Computed values

compound & symmetry & system & theory & result & expt. \\
\hline
dolomite-type BaSnB2O6 & - & - & G0W0 with spin-orbit coupling & calculated band gap 6.8 eV & - \\
MgAs2 & C2/m & - & r2SCAN+rVV10 & net magnetic moment μ 0.0 Bohr magnetons per atom & - \\
Pb3O2I2 & Pnma & - & HSE06 & calculated band gap 3.0 eV & - \\
Sn8Be7MgSb16 & I-4 & - & HSEsol & calculated band gap 0.6 eV & - \\
Pd5Ga3 & Pbam & - & r²SCAN & net magnetic moment μ 0.0 Bohr magnetons per atom & - \\
Ca8Mn15SnSb16 & Cm & - & r2SCAN+rVV10 & modulus of rigidity 19 GPa; Young modulus 50 GPa & - \\
Ag2HgSnTe2Se2 & C2 & (100) surface & r2SCAN+rVV10 & semilocal EA 4.82 eV; ionisation energy I at the semilocal level 4.96 eV & - \\
Al & Fd-3m & spin-paired calculation & r²SCAN & calculated band gap 0.0 eV & Al (phase not stated): band gap = 0 eV (a metal, no gap) \\